{"compound": "Si", "system": "C interstitial paired with Te on a lattice site, charge state +2, C1 symmetry", "method": "RPBE at r2SCAN's lattice", "shortest C–Si bond length at the defect (64-site supercell, single k-point) [Å]": 1.804}